Simulation summary

hydroxylated ZrO2(-111) in the monoclinic phase, with 4.5 bridging OH/nm², reaction O-H* + Ru(EtCp)2 → O-Ru(EtCp)* + EtCpH (Ru(EtCp)2 = bis(ethylcyclopentadienyl)ruthenium) at a full inhibitor layer of butanal (bound by butanal + H* → C4H9O*; 3.0 per nm²), less one molecule per cell,, 1.33 nm² surface unit cell
functional: r²SCAN+rVV10
remark: an unconfirmed saddle
reacting H-C distance at the transition state: 1.09 Å
reacting Ru-O distance at the transition state: 2.61 Å
reacting O-H distance at the transition state: 2.17 Å
TS Ru–C distance (reacting, shortest of 5): 2.15 Å
longest reacting Ru–C bond distance in the transition-state structure, of 5: 2.64 Å

Ge + Tl system (two neutral atoms in free space), lowest state found, a positive value means Tl is the positive end of the dipole
functional: scalar-relativistic r²SCAN
dipole moment at a separation of 1.4 Å: 0.69 D
dipole moment at a separation of 1.5 Å: 0.87 D
dipole moment at a separation of 1.6 Å: 1.03 D
dipole moment at a separation of 1.8 Å: 1.29 D
dipole moment at a separation of 2 Å: 0.62 D
dipole moment at a separation of 2.2 Å: 0.97 D

WSi2 (I4/mmm, No. 139), C11b crystal, shear plane (013), shear direction [100], cell otherwise free to relax
functional: r2SCAN
remark: this method missed its lab check
ideal shear strength τ_max (first peak of true stress vs. strain): 30.3 GPa
theoretical strength as a fraction of the shear modulus (τ_th/μ): 0.137

clean (-111) face of HfO2 in the monoclinic phase, O atom (bonded to C, and to Hf of the surface) of intact adsorbed acetic acid, adsorption density 0.76 nm⁻²
functional: HSE06 ΔSCF on r²SCAN+rVV10 geometries
remark: not checked against measurements; at best metastable, as a reacted form is lower
chemical shift ΔE_b of the oxygen 1s binding energy relative to oxygen bonded to carbon in AcOH vapour: -1.98 eV

oxygen vacancy near the a-Al2O3/a-SiO2 interface, within a-Al2O3, 5.4 Å beyond interface 2, first shell of 2 Al
functional: r2SCAN
remark: one site in one model; a nearby site is lower; a lower state of another sort isn't counted; includes a wider rearrangement of the stack; not converged with the cell's size; a lower structure may be missing; the same calculation in HSE06 missed its lab check
Hubbard U of the defect level, U_eff, with q = +1 as the middle charge state: -1.32 eV

hexagonal GaN, point defect As_{Ga}, net charge +2 e
functional: r2SCAN
remark: such values missed their lab check, which had only other elements
initial-state chemical shift of the Ga 2p binding energy with respect to the defect-free host, averaged over 12 atoms located 3.2 Å from the center of the defect: 0.96 eV

ScSi (Cmcm), 0.2 at.% excess Si
functional: PBEsol + transition-state theory with r²SCAN vibrations
remark: the same calculation in r2SCAN missed its lab check on diffusion in compounds; a lower path may exist
E_a of Sc net-transport diffusivity (not tracer) at 300 °C, ∥ c: 2.51 eV
log10 of the mass-transport (non-tracer) diffusion coefficient of Sc along the c axis in cm²/s at 100 °C: -39.4
log10 of the mass-transport (non-tracer) diffusion coefficient of Sc along the c axis in cm²/s at 300 °C: -27.6
log10 of the mass-transport (non-tracer) diffusion coefficient of Sc along the c axis in cm²/s at 400 °C: -24.3

gas-phase dissociative ionization e⁻ + Se(NH2)(NEtMe) → Se(NH2) + NEtMe⁺ (rearranged) + 2 e⁻
functional: PBE0-D3(BJ)//ωB97X-D3(BJ)
remark: not checked against measurements
thermodynamic threshold energy at 0 K: 7.11 eV

H2S adsorbed on fluorinated anatase TiO2(101), with 5.2 terminal F and 5.2 bridging F per nm², coverage 0.86 per nm², intact
functional: r²SCAN+rVV10
remark: the gap nearly closes, so it's sensitive to the cell and method
deformation energy of the substrate: 0.01 eV
deformation energy of the adsorbate: 0.00 eV
adsorbate-slab interaction energy, excluding deformation energies: -0.25 eV
change in nonlocal dispersion energy on adsorption: -0.13 eV
ZPE change on adsorption: 0.04 eV
highest-frequency harmonic mode of the adsorbate: 2711 1/cm

cyclo[CH(SiH)CHCHCHCH] adsorbed on Si-terminated Mo3Si(110)
functional: rev-vdW-DF2
remark: some starts fell apart, so it may be short-lived
q_Bader(ads): -0.12 e
adsorption-induced work function change at a coverage of one adsorbate per 1.35 nm²: -0.30 eV
harmonic ν_max of the adsorbate: 3141 1/cm

Al(C2H5)2I* dissociation into Al(C2H5)I* and C2H5* on the Al/Sc-terminated Al3Sc(111) surface
functional: harmonic transition-state theory on rev-vdW-DF2
remark: this method missed its lab check on barriers
log10 of the reverse rate constant in s⁻¹ at 300 °C, per site at unit coverages: 7.3
log10 of the fraction of gas-phase collisions with the surface that lead to reaction at 300 °C: 0.0

NiSi2(113) surface, fluorite structure, unreconstructed, terrace ending in a whole Si-Ni-Si layer, vicinal to (111), lowest-energy edge termination in PBEsol at midway chemical potentials, whose least coordinated atom is Si with 5 neighbours, stoichiometric
functional: r²SCAN+rVV10 on rescaled PBEsol geometries
remark: not checked against measurements
work function φ: 5.06 eV